First-principles data

With HSE06 at r2SCAN's lattice, we obtain for Si on Al's site next to interstitial N in wurtzite AlN (P63mc) (charge 0, Cs symmetry, local vibrational mode: the highest of 2, an asymmetric N-N-Si stretch) a harmonic frequency ω of 1255 cm-1.